Calculated properties

[ωB97X-D3(BJ)] reactant complex of the gas-phase protolysis V(N(CH3)2)4 + HCOOH → V(N(CH3)2)3(HCOO) + HN(CH3)2, S = 1/2: vanadium–nitrogen distance for the bond that the reaction cleaves = 1.91 Å, Mayer bond order of the reaction's scissile V–N bond = 0.79, hydrogen–oxygen distance for the bond that the reaction cleaves = 1.04 Å, Mayer bond order of the reaction's scissile H–O bond = 0.82, r(V–O) for the bond made in the reaction = 3.78 Å, Mayer bond index of the V-O bond that the reaction creates = 0.00